DFT results

r²SCAN on HSE06 geometries gives Al on Mg's site next to a vacancy of Mg in MgO [Fm-3m] (charge +1, spin 1, about C2v symmetry, nucleus: Mg with 6 O at 2.01 to 2.23 Å, 2.23 Å from the atom with the most spin, mean of 2 alike) an e²qQ/h for ²⁵Mg of 4.59 MHz and an integrated spin magnetization in the atom's Voronoi volume of 0.005 electrons.